DFT results

tetragonal Li2CaZrAs4 (No. 99) ((110) in-plane biaxial strain of -0.75%) was studied in r²SCAN, where its cell volume per atom equals 19 Å³/atom.